Be2InNb6O11 in P-3m1 was studied in DFT-r2SCAN, where its net moment equals 0.00 μB/atom.